Computed values

formula; symmetry; case; method; result
CdSn0.25Si0.75As2; I-42d; random alloy; DFT-HSE06; calculated bandgap energy 1.15 eV
TiNb4 (111) surface; Fmmm, No. 69; terminated by a half-occupied layer of Ti, with Nb beneath; DFT-r2SCAN; mean tensile surface stress (τ_11 + τ_22)/2 1.6 N/m
Ge5Se6 (131) surface; C2/m, No. 12; terminated by Ge2Se3 (out of Ge5Se6), with Ge5Se6 beneath; DFT-r2SCAN; work function Φ 4.64 eV
Ge7Si25; P1; (001) surface, ending in GeSi3 over GeSi3 and 4 Si, from the bulk band edges; DFT-HSE06; electron affinity 4.10 eV